Simulation summary

## Ru3Pt2 (#139)
DFT-r2SCAN results
lattice constant a: 2.706 Å
lattice constant c: 19.49 Å

## SrZrCu10 (#47), Ag atom occupying a Cu lattice site (site 2 of 5), 1 of 20 replaced
DFT-r2SCAN results
lattice constant a: 4.031 Å
lattice constant b: 4.998 Å
lattice constant c: 8.896 Å
mean distance from the doped site to its 8 nearest neighbours: 2.690 Å
change in volume per atom: 2.080 %